First-principles data

* perovskite-type BaTiO3 in which sodium replaces 4 of the barium atoms and niobium replaces 4 of the titanium atoms in 8 formula units, one SQS, stress-free, space group Cc, pseudocubic axes a ≤ b ≤ c, single domain at 0 K and fixed strain: GGA-PBEsol (remark: the same calculation in r2SCAN+rVV10 missed its lab check; the cell is polar, so this may be a frozen ferroelectric's response) static relative permittivity ε_r (lowest principal value) 61.7, intermediate principal static dielectric constant 89.8, largest principal static dielectric constant 113
* rock-salt MgO with 2 Zr for Mg and 2 Mg vacancies per 16 formula units, lowest-energy configuration located, stress-free, space-group symmetry C2/m, a_pc ≤ b_pc ≤ c_pc, clamped single domain at 0 K: r2SCAN+rVV10 with PBEsol's Born charges and ε∞ (remark: this method missed its lab check; r2SCAN+rVV10 misses the rise in permittivity seen in real (Be,Mg)O films) static relative permittivity ε_r (lowest principal value) 10.0, intermediate principal static dielectric constant 13.4, largest principal static dielectric constant 14.9
* perovskite-phase SrHfO3 with Ce occupying 1 of the Hf sites in 8 formula units, stress-free P-1 reference state, axes a_pc ≤ b_pc ≤ c_pc, monodomain at 0 K, fixed-strain boundary conditions: r2SCAN+rVV10 with PBEsol's Born charges and ε∞ (remark: this method missed its lab check) static relative permittivity ε_r (lowest principal value) 26.2, intermediate principal static dielectric constant 27.3, largest principal static dielectric constant 33.9
* perovskite SrZrO3 with 2 In for Zr and 1 O vacancy in 8 formula units, lowest arrangement found, stress-free, space group Pm, pseudocubic axes a ≤ b ≤ c, single domain at 0 K and fixed strain: r2SCAN+rVV10 with PBEsol's Born charges and ε∞ (remark: this method missed its lab check) static relative permittivity ε_r (lowest principal value) 23.9, intermediate principal static dielectric constant 27.6, largest principal static dielectric constant 30.7
* perovskite-phase BaZrO3 with Si occupying 1 of the Zr sites in 8 formula units, zero-stress equilibrium, P1 structure, pseudocubic a ≤ b ≤ c, single domain, 0 K, fixed strain: DFT-LDA (remark: the same calculation in r2SCAN+rVV10 missed its lab check; a very soft mode makes the permittivity uncertain along one axis; functionals disagree over twofold along one direction; functionals disagree on how polar it is) static relative permittivity ε_r (lowest principal value) 134, intermediate principal static dielectric constant 200, largest principal static dielectric constant 212
* (111)-oriented BaTiO3/CaTiO3 perovskite superlattice, 2 and 2 cation planes in turn, stress-free, space group R3, pseudocubic axes a ≤ b ≤ c, single domain at 0 K and fixed strain: r2SCAN+rVV10 with PBEsol's Born charges and ε∞ (remark: this method missed its lab check; the cell is polar, so this may be a frozen ferroelectric's response) static relative permittivity ε_r (lowest principal value) 50.5, intermediate principal static dielectric constant 85.1, largest principal static dielectric constant 85.1
* anatase TiO2 with 1 Bi for Ti and 1 F for O in 16 formula units, lowest arrangement found, stress-free, space group Pm, the ideal anatase cell's axes a ≤ b, single domain at 0 K and fixed strain: GGA-PBEsol (remark: the same calculation in r2SCAN+rVV10 missed its lab check; functionals give different space groups; the cell is polar, so this may be a frozen ferroelectric's response) static relative permittivity ε_r (lowest principal value) 28.0, intermediate principal static dielectric constant 54.5, largest principal static dielectric constant 61.1
* perovskite BaTiO3 with 2 Bi for Ba and 2 Sc for Ti in 8 formula units, one quasi-random cell, stress-free, space group Cm, pseudocubic axes a ≤ b ≤ c, single domain at 0 K and fixed strain: GGA-PBEsol (remark: the same calculation in r2SCAN+rVV10 missed its lab check; the cell is polar, so this may be a frozen ferroelectric's response) static relative permittivity ε_r (lowest principal value) 21.6, intermediate principal static dielectric constant 50.9, largest principal static dielectric constant 94.2
* perovskite-type SrZrO3 in which lanthanum replaces 1 of the strontium atoms and nitrogen replaces 1 of the oxygen atoms in 8 formula units, lowest-energy configuration found, zero stress, space group Pm, pseudocubic axes a ≤ b ≤ c, single-domain response at 0 K and constant strain: r2SCAN+rVV10 with PBEsol's Born charges and ε∞ (remark: this method missed its lab check; the cell is polar, so this may be a frozen ferroelectric's response) static relative permittivity ε_r (lowest principal value) 33.7, intermediate principal static dielectric constant 36.6, largest principal static dielectric constant 38.5